Within SevenNet-0 (machine-learned potential), Ir5Ni (P4/mmm) is found to have a softest optical mode frequency at q = 0 (negative if unstable) of 45.26 cm-1. Within r2SCAN, K₂TlCl₃ (#71) (+1.5% biaxial strain parallel to (100)) is found to have a softest optical mode frequency at q = 0 (negative if unstable) of 45.11 cm-1. Ta₄Cr (#166) was studied in PBEsol, where its softest optical mode frequency at q = 0 (negative if unstable) equals 125.3 cm-1. Within PBEsol, GaAl4N5 (I4/m) is found to have a softest optical mode frequency at q = 0 (negative if unstable) of 237.3 cm-1.